{"formula": "non-crystalline Ga-Zn oxide of metal composition Ga:Zn = 1:2", "case": "O atom (neighbours Ga at 1.83 Å (which has 4 O), Ga at 1.83 Å (4 O), Ga at 2.08 Å (5 O)), defect-free, melt-quenched sample 1", "xc": "r2SCAN meta-GGA", "remark": "not checked against measurements; a learned potential made the glass", "O 1s BE shift (initial state only) vs. mean O BE of the defect-free film [eV]": 0.09}
{"formula": "ScI adsorbed on Al/Sc-terminated Al3Sc(111) precovered with 13.8 Al per nm²", "case": "1.16 nm² cell", "xc": "rev-vdW-DF2", "remark": "this method missed its lab check on clean surfaces", "energy of formation from Sc(s), HI(g) and H₂(g) [eV]": -1.91, "change in adsorbate binding energy from the clean surface (positive = weakened, negative = strengthened) [eV]": 0.42}
{"formula": "amorphous In-Ga-Zn oxide (In:Ga:Zn = 5:1:6)", "case": "O atom (bonded to 1 In and 3 Zn at 1.93 to 2.24 Å), defect-free, quenched sample 3", "xc": "LAK on r²SCAN geometries", "remark": "such values missed their lab check; a learned potential made the glass", "¹⁷O quadrupolar coupling constant C_Q [MHz]": -1.89}
{"formula": "amorphous InGaZnO_x (In/Ga/Zn molar ratio 2/1/2)", "case": "Zn atom (bonded to 4 O; 3.88 Å from the defect) at an O vacancy (charge 0; the missing O was bonded to 3 In and 1 Ga; nearest metals Ga at 1.6 Å, In at 1.9 Å, In at 2.4 Å, In at 2.4 Å and Ga at 3.5 Å)", "xc": "r2SCAN meta-GGA", "remark": "not checked against measurements; a learned potential made the glass; with the core hole its sign may differ", "Zn 1s BE shift (initial state only) vs. mean Zn BE of the defect-free film [eV]": 0.42, "change in the atom's initial-state Zn 1s binding energy on introducing the defect [eV]": 0.08}
{"formula": "the second transition state in the aqueous cleavage of the Si-N bond of Si(OH)3-NH2 (a cluster model of silicon nitride) by HF with acetic acid", "case": "3 further explicit waters, etchant at 1 mol/L, its parts already together, associative path; at this point: Si-N breaks", "xc": "ωB97M-V/SMD//B3LYP-D4", "WBI of the Si–N bond to the leaving group": 0.11, "intrinsic atomic orbital (IAO) charge on the Si center [e]": 1.97, "leaving-nitrogen IAO charge [e]": -0.84}
{"formula": "(benzene)(1,3-cyclohexadiene)ruthenium adsorbed on Ru(0001), with a quarter layer of O in hcp hollows (2×2)", "case": "coverage 0.99 per nm², intact", "xc": "r²SCAN+rVV10", "length of the shortest adsorbate-to-surface C-Ru bond [angstrom]": 2.40, "length of the shortest adsorbate-to-surface H-Ru bond [angstrom]": 1.91, "largest change in d(C–H) from the free to the adsorbed molecule [angstrom]": 0.061, "largest change in d(Ru–C) from the free to the adsorbed molecule [angstrom]": 0.049, "largest change in C–C bond distance upon adsorption [angstrom]": 0.018}
{"formula": "α-quartz SiO2", "sg": "P3221", "case": "C on O's site next to Ge on Si's site, charge -1, spin 1/2, about C1 symmetry, nucleus: C with 1 Si at 1.76 Å and 1 Ge at 1.82 Å, part of the defect and with the most spin", "xc": "r²SCAN on HSE06 geometries", "remark": "in a test radical the isotropic part was over 25% off the all-electron value", "¹³C Fermi contact term a [MHz]": 122, "¹³C anisotropic hyperfine parameter b (A∥ = a + 2b) [MHz]": 67.5}
{"formula": "the gas-phase dissociative electron attachment e⁻ + Si(nPr)(OMe)3 → Si(nPr)(OMe)2 + OCH3⁻", "xc": "r²SCAN-D4//ωB97X-D3(BJ)", "remark": "not checked against measurements", "thermochemical threshold at 0 K [eV]": 3.49}
{"formula": "SiCl₄ on an amorphous Ta₂O₅ film surface with [OH] = 4.7 nm⁻²", "case": "coverage 0.79 × 10¹⁴ cm⁻², molecular state", "xc": "rev-vdW-DF2//r²SCAN+rVV10", "remark": "not checked against measurements; one small patch, and a learned potential made the glass; the surface is metastable, as it has a lower form; at best metastable, as a reacted form is lower in r2SCAN+rVV10", "adsorption energy (negative if bound) [eV]": -0.53}
{"formula": "amorphous InGaZnO_x (In/Ga/Zn molar ratio 3/2/1)", "case": "O atom (bonded to 3 In and 1 Ga; 3.49 Å from the defect) at interstitial H (charge +1; as a hydroxyl; nearest metals In at 2.4 Å, In at 2.6 Å, Ga at 2.6 Å, Ga at 2.6 Å and Zn at 2.7 Å)", "xc": "r2SCAN meta-GGA", "remark": "not checked against measurements; a learned potential made the glass; without the cell's charged background, about 0.2 eV higher per unit of positive charge; with the core hole its sign may differ", "O 1s BE shift (initial state only) vs. mean O BE of the defect-free film [eV]": 0.07, "change in the atom's initial-state O 1s binding energy on introducing the defect [eV]": 0.04}
{"formula": "decomposition of chemisorbed or physisorbed PF₂ to surface-bound PF and F on Al/Ir-terminated IrAl(110)", "xc": "optB88-vdW//rev-vdW-DF2", "remark": "not checked against measurements; an adsorbate has partly split", "reaction energy relative to isolated adsorbed species, without coadsorbate interactions [eV]": -0.02}
{"formula": "5-fold site on the ScF₃(100) surface", "case": "reaction Sc(OCH3)* + 2 F* → Sc vacancy + ScF2(OCH3)(g) at a top Sc atom (originally bonded to 5 F), 1.62 nm² surface cell", "xc": "HSE06-D3(BJ)//r²SCAN+rVV10", "remark": "not checked against measurements; the vacancy's form may be peculiar to r2SCAN+rVV10", "etch product desorption energy [eV]": 5.88}
{"formula": "dissociative electron attachment to gas-phase MoCl₂Br₂ yielding Br⁻ and MoCl₂Br", "xc": "r²SCAN-D4//ωB97X-D3(BJ)", "remark": "not checked against measurements", "thermochemical threshold at 0 K [eV]": -0.23}
{"formula": "SiCl₂CH₃ adsorbed on the (111) facet of NiSi₂ with Si as the terminating layer", "xc": "rev-vdW-DF2", "remark": "this method missed its lab check", "formation energy referenced to gas-phase CH₄, SiH₄, HCl and H₂ [eV]": -2.39}
{"formula": "HCOOH* → HCOO* + H* on Mo(110) already carrying 7.1 × 10¹⁴ F adatoms/cm²", "case": "surface cell area 1.12 nm²", "xc": "rev-vdW-DF2", "remark": "not checked against measurements; the layer rearranges into a higher form than its reference, and a lower one may exist", "reaction energy relative to isolated adsorbed species, without coadsorbate interactions [eV]": -0.82}
{"formula": "bare W(110)", "case": "reaction HfCp(NMe2)3 → Hf(C5H5)(NMe2)2* + NMe2* (HfCp(NMe2)3 = (cyclopentadienyl)tris(dimethylamido)hafnium) at a full inhibitor layer of pyridine (bound by pyridine → C5H4N* + ½ H2; 4.7 per nm²), less one molecule per cell,, 1.48 nm² cell, gas at 10 Pa", "xc": "transition-state theory on optB88-vdW//r²SCAN+rVV10", "remark": "not checked against measurements; a structure isn't fully relaxed; from a constrained structure, not a true saddle; the final products' energy is unknown; the inhibitors move aside, over an unknown barrier; with estimated vibrations", "lg(r_net / s⁻¹) per site, competing pathways excluded, T = 150 °C": -34.6, "lg(r_net / s⁻¹) per site, competing pathways excluded, T = 250 °C": -29.3, "lg(r_net / s⁻¹) per site, competing pathways excluded, T = 350 °C": -25.7}